| formula | space group | method | result | experimental value |
|---|---|---|---|---|
| trigonal Ti(TeO3)2 | P3, #143 | r2SCAN+rVV10 | atomic volume 14 Å³/atom | - |
| tetragonal Ra2GaO3Cl | P4/nmm, #129 | DFT (r2SCAN) | crystallographic density D_x 7.54 g/cm^3; decomposition energy ΔE_d (compound minus competing phases) 89 meV per atom; E_coh 4.75 eV/atom | - |
| hexagonal BaFe2O4 | P6_322, #182 | r2SCAN+U fit to orders, Monte Carlo | antiferromagnetic ordering temperature T_N by total-energy mapping 865 K | BaFe2O4 (orthorhombic, Cmc21): Néel temperature 880 K |
| VO2(M1) | P21/c | r2SCAN+U+rVV10 fit to orders, Monte Carlo | T_C from J_ij fitted to energies of spin configurations 81 K | - |
| monoclinic TiV2Ni4Pt3 | Cm, #8 | DFT (r2SCAN) | maximum magnetic moment on an individual atom 1.01 μ_B; saturation magnetisation μ_0M_s 0.00 T; magnitude of the spin polarisation P at the Fermi energy 0.0 %; E(lowest non-FM order) − E(FM) -13.7 meV per magnetic atom | - |
| Hf(SeO3)2 | P-3 | DFT-PBE | crystallographic density D_x 4.16 g/cm^3; decomposition energy ΔE_d (compound minus competing phases) 23 meV per atom; E_coh 5.04 eV/atom | - |
| tetragonal KCuZnAs4 | I-4m2, #119 | r2SCAN+rVV10 | formation energy per atom -0.2 eV/atom | - |
| monoclinic La2CoCrO6 | P2_1/c, #14 | DFT-PBE | maximum magnetic moment on an individual atom 2.20 μ_B; saturation magnetisation μ_0M_s 0.30 T; E(lowest non-FM order) − E(FM) 21 meV per magnetic atom | - |